Simulation summary

| formula | symmetry | case | theory | theoretical minimum vertical band gap [eV] | lab value |
|---|---|---|---|---|---|
| orthorhombic Ga5PSb4(100) surface | Imm2, #44 | 4.2-Å-thick slab | sX-LDA | 1.682 | - |
| SrOs2O6 | P-31m | (10-11) surface, 10.2 Å film | HSE06 | 0.258 | - |
| Cs2Al2P2S | C2/m | (010) surface, 5.9 Å film | LDA | 1.232 | - |
| tetragonal TlHBr2(100) surface | I4/mcm, #140 | 7.3-Å-thick slab | PBEsol | 2.719 | - |
| hexagonal NaRb2As(11-20) surface | P63/mmc, #194 | 10.8-Å-thick slab | HSE06 | 0.585 | - |
| Sc2S2Te | Immm | - | HSE06 | 2.195 | - |
| PbSn2Te3 | Immm | (010) surface, 9.5 Å film | SCAN+rVV10 | 0.467 | - |
| orthorhombic SrHN(001) surface | Cmcm, #63 | 10.8-Å-thick slab | HISS | 2.758 | - |
| monoclinic ZrHf2Se6 | C2/m, #12 | - | HSE06@PBE | 1.338 | - |
| orthorhombic Mg2SiO4 | Fddd, #70 | - | HLE17 | 5.589 | Mg2SiO4 (forsterite, Pnma): band gap 8.7 eV (300 K, normal-incidence specular reflectance) |
| monoclinic PbLiCsSe2 | C2/m, #12 | - | r2SCAN | 1.991 | - |
| orthorhombic BeSiN2(100) surface | - | 7.5-Å-thick slab | HSE06 | 3.894 | - |